Within r2SCAN meta-GGA, La3BeVS7 [P63] is found to have a spontaneous magnetization of 0.087 T.